DFT results

Within revPBE0, a bismuth substitutional on arsenic in aluminum arsenide (12.5% Bi doping) is found to have a theoretical largest eigenvalue gap in the neighborhood of the Fermi level of 2.086 eV and a theoretical gap between the highest occupied and lowest unoccupied levels of 2.086 eV. As measured, undoped AlAs (zincblende, F-43m) has a band gap of 2.15 eV (298 K).
HgCd₃S₃Se (No. 8) was studied in MACE-MPA-0 (machine-learned potential) (remark: without LO-TO splitting), where its highest Γ-point phonon frequency equals 264 cm^-1.
Within DFT (LDA), an iridium substitutional on cobalt (next to 8 Co, 2 Nb and 2 W) in Co₉WNbTi (No. 38) (site fraction 1/18) (remark: doubtful: it includes the strain energy of another functional's geometry) is found to have an energy of substitution of -0.14 eV.
Within DFT (PBEsol), Ta substituting for Zr in NaZr2AsTe2 (R-3m) (1 in 8) is found to have an energy of substitution of 2.07 eV.
Within DFT (r2SCAN), Zn substituting for Al (15-fold site) in Nb3CrAl2C2 (P3m1) (1 in 8) is found to have an energy of substitution of 0.56 eV.
Bi₂Ni₂HfMg(110) surface (No. 122) (film 6.5 angstroms in thickness) was studied in HISS, where its IP equals 4.14 eV.
Pt₄W(110) surface (No. 87) (film 8.8 angstroms in thickness) was studied in DFT (r2SCAN), where its surface energy equals 2.34 J/m2.
Within DFT (PBEsol), GaRu₃Sc₄(101̄0) surface (No. 166) (film 3.9 angstroms in thickness) is found to have a workfunction of 3.16 eV.
Within r²SCAN+rVV10+SOC, a neutral vacancy on the lanthanum sublattice in RhLaAsO (No. 129) (32-atom host supercell, chemical potentials taken from the elemental phases) (remark: doubtful: it includes the strain energy of another functional's geometry) is found to have an energy of formation of 6.76 eV.
Within HSE06+D3(BJ), a neutral vacancy on the sulfur sublattice (site 6 of 7) in V₂Mo₂S₇Se (No. 156) (36-atom simulation cell) is found to have a density of states within about 0.4 eV of the Fermi energy of 0.045 states/eV per atom, a spin polarisation in the vicinity of the Fermi level of 19.02 %, a total spin moment per cell of 6.032 μ_B and a maximum atom-resolved spin moment of 1.103 μ_B.
RhIrTi₄(101) surface (No. 123) (film 11.6 angstroms in thickness) was studied in r²SCAN+SOC, where its density of states within about 0.2 eV of the Fermi energy equals 0.751 states/eV per atom.
SnTe₃(100) surface (No. 129) (film 6.6 angstroms in thickness) was studied in r²SCAN+SOC, where its theoretical E_gap equals 0.00 eV.
Within DFT (LDA), InMnHf₂(110) surface (No. 123) (film 8.9 angstroms in thickness) is found to have a workfunction of 4.21 eV.
ZrMgSb(001) surface (No. 139) (film 7.4 angstroms in thickness) was studied in DFT (r2SCAN), where its workfunction equals 3.44 eV.
Hg₄CdSe₂Te₃ (No. 160) was studied in MACE-MPA-0 (machine-learned potential), where its bulk modulus B0 equals 37 GPa.
Within DFT (r2SCAN), CoFe (No. 51) is found to have a density of states within about 0.4 eV of the Fermi energy of 0.959 states/eV per atom, a spin polarisation in the vicinity of the Fermi level of -73.85 % and a maximum atom-resolved spin moment of 2.644 μ_B. In experiments on CoFe (Pm-3m), the ordered moment is 2.9 μB (for Fe).
A neutral H interstitial in Pd4GeSe8 (R-3m) (26-atom cell, from the pure elements) was studied in vdW-DF-C09 (remark: doubtful: it includes the strain energy of another functional's geometry), where its energy of formation equals 0.22 eV.
Within HSEsol, Nb₄TaSi₃(100) surface (No. 140) (film 10.0 angstroms in thickness) (remark: doubtful: it includes the strain energy of another functional's geometry) is found to have a surface energy of 2.99 J/m2.
Hf₂Te₃Se₅ (No. 6) was studied in DFT (r2SCAN), where its density of states within about 0.4 eV of the Fermi energy equals 0.135 states/eV per atom, its Hill-averaged shear modulus GH equals 28.20 GPa, its E_Hill equals 66.97 GPa, its ΔE_mix vs. P4/mcc HfTe₄ and P4/mcc HfSe₄ equals -1.724 meV/atom, its ν_VRH equals 0.188 and its speed of sound (longitudinal, polycrystalline) equals 3.289 km s⁻¹.
A neutral antimony antisite on the arsenic site (site 1 of 2) in Al₅PAs₂Sb₂ (No. 160) (70-atom host supercell, chemical potentials taken from the elemental phases) was studied in PBEsol+D3(BJ) (remark: doubtful: it includes the strain energy of another functional's geometry), where its energy of formation equals 0.51 eV.
A germanium substitutional on silicon (5-fold site) in Ir₄VLa₂Si₃ (No. 115) (site fraction 1/9) was studied in DFT (r2SCAN), where its density of states within about 0.4 eV of the Fermi energy equals 0.578 states/eV per atom, its spin polarisation in the vicinity of the Fermi level equals -6.78 % and its maximum atom-resolved spin moment equals 0.955 μ_B.
Within hybrid DFT (HSE06), MgZn7SeTe7 (Pmm2) is found to have a theoretical E_gap of 2.18 eV.
Within PBEsol+D3(BJ), a sheet of AsO2 (Pnma) (2 layers) is found to have an IP of 8.63 eV.
Within EV93, As substituting for S in Sb4SSeTe4 (R3m) (1 in 4) is found to have a theoretical largest eigenvalue gap in the neighborhood of the Fermi level of 0.263 eV and a theoretical gap between the highest occupied and lowest unoccupied levels of 0.000 eV.
PtTa(110) surface (No. 123) (film 17.8 angstroms in thickness) was studied in optB86b-vdW, where its workfunction equals 4.69 eV.
AlCo₄Ti₅ (No. 123) was studied in DFT (PBEsol), where its formation energy equals -0.40 eV atom⁻¹.
TlCrO2Cl2 (Pmm2) was studied in hybrid DFT (HSE06), where its theoretical E_gap equals 2.60 eV.
ZnNiAs(001) surface (No. 129) (film 16.6 angstroms in thickness) was studied in DFT (PBEsol), where its surface energy equals 1.00 J/m2.
Within DFT (r2SCAN), an indium substitutional on aluminum in AlPt₅Mg₄ (No. 123) (site fraction 1/4) is found to have a density of states within about 0.4 eV of the Fermi energy of 0.233 states/eV per atom.
A neutral vacancy on the phosphorus sublattice (site 3 of 7) in Al₂Ga₅P₇ (No. 160) (42-atom simulation cell) was studied in DFT (LDA) (remark: doubtful), where its theoretical largest eigenvalue gap in the neighborhood of the Fermi level equals 0.646 eV.
Within HISS, strontium orthosilicate(110) surface (No. 11) (film 7.7 angstroms in thickness) is found to have an E_vac − E_CBM of 0.80 eV.
A lanthanum substitutional on strontium in NbVSr₂O₆ (No. 12) (site fraction 1/6) was studied in DFT (r2SCAN) (remark: doubtful), where its energy of substitution equals -0.88 eV.